Simulation summary

orthorhombic HfCuTlS3 (Cmcm), temperature: 300
functional: Boltzmann equation in PET-MAD, on a structure that the potential relaxed and DFT didn't
fractional contribution of the wave-like channel to κph at T = 300 K from the BTE using a machine-learning potential (MLP): 10 %
Γ_4ph/Γ_total of heat-carrying modes (300 K, BTE, ML potential): 19 %
Λ at κ_cum/κL = 0.5 (MLP-based phonon BTE, 300 K): 5.8 nm

orthorhombic Al4CO4 (aluminium tetraoxycarbide) (Cmc21)
functional: r²SCAN
calculated Eg^dir: 4.48 eV

tetragonal NbZrGe2Sb2 (P4mm)
functional: PBEsol
intrinsic resistivity at 300 K: 26.1 μΩ cm

LiAg(SO4)2 (P21/c)
functional: HSE06
calculated VBM–CBM gap: 2.02 eV

NaScIn2F6 (Fm-3m)
functional: r²SCAN+rVV10
density: 4.43 g/cm^3
atomization energy per atom: 4.62 eV/atom

Sc2O2(OH)F (Pm)
functional: r²SCAN, static, by perturbation theory
powder-averaged static SHG coefficient: 4.75 pm/V
static SHG d_max (parallel polarizations): 6.88 pm/V

orthorhombic CaLiN (Pnma)
functional: r²SCAN
high-frequency dielectric constant ε∞ (r2SCAN): 5.27

hexagonal TlAuK6Se3 (P63mc)
functional: r²SCAN+rVV10
density: 3.94 g/cm^3
energy above the lowest-energy combination of other phases: 135 meV/atom
atomization energy per atom: 2.73 eV/atom